Computed values

cubic perovskite NbBaO3 was studied in r2SCAN+rVV10, where its enthalpy of formation equals -3.19 eV per atom.

copper(I) perrhenate (CuReO4) (P-1) was studied in r2SCAN+U+rVV10, where its enthalpy of formation equals -1.47 eV per atom.

ordered SrTe0.2Se0.8 (R-3m) was studied in r2SCAN+rVV10, where its enthalpy of formation equals -2.31 eV per atom.

Zn3MgTeS3 (Cm) was studied in r2SCAN+rVV10, where its enthalpy of formation equals -0.97 eV per atom.